Compound	Case	Method	Remark	Result
gaseous Co(EtCp)(OH)	name: (ethylcyclopentadienyl)(hydroxo)cobalt	G0W0@ωB97X-D3(BJ)//ωB97X-D3(BJ)	not checked against measurements	binding energy of the occupied level numbered 37 from the HOMO, degenerate sets counted once 28.9 eV
gaseous Mn(OH)(hfac)	name: (hexafluoroacetylacetonato)(hydroxo)manganese	G0W0@ωB97X-D3(BJ)//ωB97X-D3(BJ)	not checked against measurements	binding energy of the occupied level numbered 37 from the HOMO, degenerate sets counted once 29.6 eV; binding energy of the occupied level numbered 38 from the HOMO, degenerate sets counted once 33.2 eV; binding energy of the occupied level numbered 39 from the HOMO, degenerate sets counted once 38.6 eV